monoclinic Zr₃TiMo₄Ge₄ (Pm, monoclinic) by r2SCAN => V/N 17.1 A^3/atom
Y5Te (P4/mmm), (110) surface, 8.0 Å film by r2SCAN => average nearest-neighbor distance ⟨dNN⟩ 3.241 angstrom, film thickness t from the outermost nuclear positions 5.905 angstrom, shortest nearest-neighbor distance 3.140 angstrom
monoclinic HfZr₄Se₁₀ (C2/m, monoclinic) by HSE06+D3 => average layer-to-layer distance 6.314 angstrom
monoclinic AgAuN₂O₆ (P2, monoclinic) by DD-RSH-CAM => computed bandgap 5.03 eV
trigonal Ga₅Al₃N₆As₂ (P3m1, trigonal), neutral V_N defect (site 3 of 6), 48-atom cell, from the pure elements by PBEsol => formation energy E_f 1.04 eV
triclinic AgSnSiP₃ (P1, triclinic) by PBEsol => isotropic shear modulus μ (Hill approximation) 33.30 GPa, Young's modulus E in the Hill approximation 87.51 GPa, Poisson's ratio νH in the Hill approximation 0.314, longitudinal wave velocity of the polycrystalline aggregate 5.249 km s⁻¹, vt (polycrystal) 2.733 km s⁻¹, Debye temperature ΘD from the average sound velocity 327.0 K
tetragonal LaAgOSe (P4/nmm, tetragonal), (100) facet, 6.1 Å film by HSE06 => computed minimum direct energy gap 1.425 eV
tetragonal NbSn₂ (I4/mmm, tetragonal) by HSEsol => N(E) within ~0.2 eV of EF 0.310 states/eV per atom, average electron speed at the Fermi level 7.319 10⁵ m/s
hexagonal CrRu₂ (P6₃/mmc, hexagonal), (101̄0) facet, 10.7 Å film by r2SCAN (remark: doubtful) => N(E) within ~0.2 eV of EF 0.853 states/eV per atom, DOS spin polarization near EF 3.35 %, highest spin magnetic moment among all atomic sites 3.124 μ_B
monoclinic BaW₂O₆ (C2/m, monoclinic), Mn_W defect, 1 in 8 by r2SCAN => total spin magnetic moment of the cell 5 μ_B, highest spin magnetic moment among all atomic sites 4.203 μ_B
orthorhombic CdHg₂STe₂ (Imm2, orthorhombic), (100) facet, 11.2 Å film by rSCAN => E_vac − E_VBM 5.32 eV
UNI, neutral U vacancy in a sheet, 24-atom cell, from the pure elements by PBEsol => formation energy E_f 3.33 eV
monoclinic Sr₂FeNbO₆ (strontium iron niobate) (P2₁/c, monoclinic), (010) facet, 5.6 Å film by HSE06 (remark: not the ground state) => E_vac − E_CBM 1.87 eV
MgZn4S4Te (R3m), Sb substituting for S (site 3 of 4), 1 in 16 by HSE06 => computed HOMO-LUMO gap 0.000 eV
Ge2Bi3SbTe8 (P1), neutral Te-on-Bi antisite (site 1 of 3), 28-atom cell by HSE06 => computed HOMO-LUMO gap 0.000 eV
hexagonal LaPtPdIn (P6̄m2, hexagonal), (112̄0) facet, 11.5 Å film by r2SCAN => average nearest-neighbor distance ⟨dNN⟩ 2.809 angstrom, film thickness t from the outermost nuclear positions 9.339 angstrom, shortest nearest-neighbor distance 2.691 angstrom
monoclinic Ni₂GaS₃ (Cc, monoclinic), (010) facet, 16.2 Å film by HISS (remark: doubtful: it includes the strain energy of another functional's geometry) => surface energy σ 0.42 J/m²
triclinic Cd₆HgTe₇ (P1, triclinic), neutral Hᵢ defect, 28-atom cell by PBEsol => computed width of the largest electronic gap close to EF 0.384 eV, computed HOMO-LUMO gap 0.000 eV
pyrochlore scandium disilicate by PBEsol => effective mass of electrons 1.71 m_e
K3RbNa2Ir2Br12 (Cm) by PBEsol (remark: doubtful) => direction-averaged hole mass mh (harmonic mean) 2.444 m_e
cubic SnPtGe (F4̄3m, cubic), neutral Ge_Sn defect, 24-atom cell, from the pure elements by WC (remark: doubtful: it includes the strain energy of another functional's geometry) => formation energy E_f 0.25 eV
TiPtAl5 (P4/mmm), neutral Al vacancy (12-fold site), 28-atom cell by PBEsol => N(E) within ~0.4 eV of EF 0.449 states/eV per atom
chalcopyrite CdGeP2 (I-42d) by r2SCAN => strong-absorption edge at α = 10 × 10⁴ cm⁻¹ 2.108 eV, reflectance at 589 nm 40.17 %, refractive index at a wavelength of 589 nm 4.412, extinction coefficient κ (λ = 589 nm) 0.452, refractive index at a wavelength of 193 nm 1.534, extinction coefficient κ (λ = 193 nm) 2.471; vs experiment: refractive index 3.15 (chalcopyrite, at 10600 nm)
orthorhombic Ta₂WMo₂ (Fmm2, orthorhombic), neutral Ta_W defect, 35-atom cell, from the pure elements by r2SCAN => formation energy E_f -0.14 eV
orthorhombic ZrTiSi₄ (Pmma, orthorhombic) by PET-OMAD-S (machine-learned potential) => ΔHf -0.71 eV per atom
Tl2MnSiSe4 (I-42m) by HSE06 (remark: not the ground state) => V/N 27.2 A^3/atom
tetragonal PdZrAs₂ (P4/nmm, tetragonal) by MS-PBEl (remark: doubtful: it includes the strain energy of another functional's geometry) => ΔHf -0.82 eV per atom
orthorhombic Na₂Ga₂GeS₆ (Fdd2, orthorhombic), Si_Ge defect, 1 in 4 by HSE06 => cell parameter a 12.54 angstrom, cell length b 22.68 angstrom, lattice parameter c 7.417 angstrom, mean dopant–neighbour distance over the 4 closest atoms 2.130 angstrom, atomic volume change ΔΩ/Ω0 -0.620 %
rhombohedral CoSe (cobalt(II) selenide) (R3̄m, rhombohedral), 2D sheet, 1 layer by MACE-MPA-0 (machine-learned potential) (remark: doubtful: it includes the strain energy of another functional's geometry) => ΔHf -0.22 eV per atom
tetragonal MoPt₆Pd (P4/mmm, tetragonal), Au_Pt defect (next to 4 Pd and 8 Pt), 1 in 24 by PBEsol+DMFT => largest lasting magnetic moment of any d shell in the paramagnetic regime 0.259 μ_B, maximum instantaneous local moment of a d shell 1.810 μ_B
monoclinic MnSe₂O₅ (C2/c, monoclinic) by PBEsol => highest spin magnetic moment among all atomic sites 4.230 μ_B
Pt3Cu4Al (R3m) by EAM (force field) => stiffness matrix element C44 38.60 GPa, Poisson's ratio νH in the Hill approximation 0.378, longitudinal wave velocity of the polycrystalline aggregate 4.020 km s⁻¹, vt (polycrystal) 1.781 km s⁻¹, Debye temperature ΘD from the average sound velocity 249.8 K